CoSi2 in Fm-3m was studied in DFT (r2SCAN), where its frozen-ion bulk modulus K (uniform strain) equals 198 GPa.